DFT results

Q: What does DFT-r2SCAN give for a (210) slab of γ-Ni<sub>2</sub>SiO<sub>4</sub> (remark: may be polar)?
A: The specific surface energy is 1.78 J/m².

Q: What does r2SCAN+rVV10 give for CdZn<sub>6</sub>Si<sub>42</sub>P<sub>6</sub> (#162)?
A: The E<sub>f</sub> is -0.02 eV per atom.

Task: estimate the the filling of voids (r2SCAN) result for ZnPSe2S (C2/m) (element: Zn).
Answer: inserted Zn per f.u. 1

Q: What does r2SCAN+rVV10 give for ordered Cd<sub>0.5</sub>Zn<sub>0.5</sub>BeS<sub>2</sub> (#7)?
A: The atomic volume is 17.8 Å^3/atom.

Task: estimate the DFT-HSE06 result for Cs<sub>2</sub>BeAlTiO<sub>4</sub>(AsO<sub>4</sub>) (#7).
Answer: E<sub>f</sub> -2.44 eV per atom

Task: estimate the DFT-HSE06 result for Si<sub>3</sub>C<sub>3</sub>H<sub>4</sub> (#20).
Answer: theoretical electronic band gap 3.92 eV

Task: estimate the DFT-r2SCAN result for a (0001) slab of Hg<sub>5</sub>Zr<sub>11</sub>N<sub>7</sub> (#160).
Answer: specific surface energy 0.80 J/m²

Task: estimate the DFT-r2SCAN result for LiCu<sub>3</sub>TiTe<sub>4</sub> (#215).
Answer: atomic volume 25.1 Å^3/atom

Task: estimate the r2SCAN+rVV10, against HSE06's band edges result for a cadmium substitutional on indium in ordered In<sub>0.5</sub>Al<sub>0.5</sub>S (#186).
Answer: donor ionization energy 0.86 eV, acceptor transition level of the dopant relative to the valence-band maximum 1.13 eV and ionisation energy of the defect's deepest level with respect to the closer band edge 0.86 eV

Task: estimate the DFT-r2SCAN result for OsIr (#164).
Answer: magnetic moment per atom 0.00 μB/atom

Q: What does r2SCAN+rVV10 give for In9Se8 (P-6m2)?
A: The E<sub>f</sub> is -0.53 eV per atom.

Task: estimate the DFT-r2SCAN result for BaZnO<sub>2</sub> (#152).
Answer: E<sub>f</sub> -2.26 eV per atom